First-principles data

| Compound | Space group | Method | Result |
|---|---|---|---|
| potassium tetraselenotungstate | Pnma, No. 62 | r2SCAN+rVV10 | volume 30.8 Å3/atom |
| CaAg2Ga3 | P6/mmm | r2SCAN | NN Ag–Ga separation 2.72 Å; NN Ca–Ag separation 3.16 Å |
| Mg3PN | R-3c | r2SCAN | m_h* (ab plane) 0.90 m_0; effective hole mass along the crystallographic c axis 0.25 m_0 |
| Y3Co2Pt | P4/mmm, No. 123 | r2SCAN | average Y Bader charge 1.53 e; average Co Bader charge -1.41 e; average Pt Bader charge -1.78 e |
| AuSe2 | P2_1/m, No. 11 | r2SCAN | abs. cross section per particle volume (small sphere in water, 400–700 nm) 13 μm²/μm³; abs. cross section per particle volume (small sphere in water, 700–1350 nm) 3.1 μm²/μm³ |
| ordered SrPt2Sb1.5As0.5 | P-4m2, No. 115 | r2SCAN | zz component of the Sr electric-field-gradient tensor in its principal axis system -0.26 ×10²¹ V/m²; η of the EFG at Sr 0.16; abs(C_Q) for Sr 1.91 MHz; highest-frequency Sr NQR line 0.317 MHz; zz component of the As electric-field-gradient tensor in its principal axis system -9.13 ×10²¹ V/m²; η of the EFG at As 0.00 |
| Na3PaSn2S6 | C2/m, No. 12 | r2SCAN | valence-band separation E_v1 − E_v2 0.50 eV |
| Pd6Al5 | Immm, No. 71 | r2SCAN | bulk modulus 152 GPa |